[rev-vdW-DF2] elementary step CH2CHCHO* + O* → CH2CHCO* + OH* on Rh(111) (remark: not checked against measurements): reaction energy with each species adsorbed separately = 0.04 eV
[transition-state theory on HSE06-D3(BJ)//r2SCAN+rVV10] β-Si3N4(0001) with 6.0 OH and 6.0 NH per nm², bis(tert-butylimido)bis(dimethylamido)molybdenum adsorbed, 1.50 nm² cell, gas at 10 Pa (remark: not checked against measurements; the slab has a lower form): common logarithm of the fraction of sites occupied by the intact molecule at equilibrium at 250 °C, disregarding reactions = -5.6
[rev-vdW-DF2] C at the coherent interface of Cu(111) with two sheets of h-BN, one solute atom per 0.66 nm², matched at 1:1 surface cells, rotated by 0°, BN strained by 0.7% and 0.7% (remark: the same calculation in r2SCAN missed its lab check; an idealized interface, with no sites tried inside the BN; includes a transfer of charge that parted faces wouldn't have): free-surface minus interface segregation energy per solute atom (Rice-Wang, negative = embrittling), with the solute on the BN fracture surface = 4.19 eV
[HSE06 (relaxed in HSE06)] two H on one O site, (2H)_O, in amorphous InGaZnO4 with a low density of 5.53 g/cm³, Fermi level at the conduction band minimum, against ½O2 and ½H2 (remark: a learned potential made the glass; not checked against measurements): formation energy standard deviation among defect sites, charge +2 = 0.42 eV, formation energy standard deviation among defect sites, charge 0 = 0.43 eV